Crystal; Symmetry; Case; Theory; Remark; Result
InGaZnO4 with an amorphous structure; -; "O atom (bonded to 3 Ga; 2.65 Å from the defect) at interstitial H (charge -1; as H on metal; nearest metals In at 1.9 Å, In at 2.2 Å, Ga at 2.6 Å, Ga at 2.6 Å and Zn at 2.8 Å)"; LAK on r2SCAN geometries; "such values missed their lab check; a learned potential made the glass; usually not the lowest form at this charge"; quadrupole coupling C_Q of ¹⁷O 5.63 MHz
monoclinic HfO2; P2_1/c; H interstitial neighboring the H interstitial (H(i)–H(i)), charge 0, C1 symmetry, local vibrational mode: the highest of 4, mainly a stretch of H-H; r²SCAN; -; "share of the mode's kinetic energy (on one of the defect's two H) 0.51; share of the mode's kinetic energy (on the other of the defect's two H) 0.49"
amorphous In-Ga-Zn oxide (In:Ga:Zn = 1:3:2); -; "O atom (bonded to 2 In, 1 Ga and 1 Zn; 2.58 Å from the defect) at an O vacancy (charge 0; the missing O was bonded to 3 In and 1 Ga; nearest metals Ga at 1.7 Å, In at 2.2 Å, In at 2.5 Å, In at 2.6 Å and Zn at 3.1 Å)"; HSE06 on r2SCAN geometries; "such values missed their lab check; a learned potential made the glass"; quadrupole coupling C_Q of ¹⁷O 3.61 MHz
alpha-cristobalite SiO2 (101) surface, single silanol coverage 4.9 /nm²; -; reaction O-H* + Mo(NMe2)4 → O-Mo(NMe2)3* + HNMe2 (first ligand exchange), 1.63 nm² cell; ωB97M-V//r2SCAN+rVV10; not checked against measurements; "adsorption energy before reaction (negative if bound) -0.92 eV; reaction energy (from the separated reactants to the separated products, at the best site found) -1.08 eV"